AuCu4 (I4/mmm), (110) surface plane, 3.8 Å thick by r2SCAN meta-GGA => work function 4.90 eV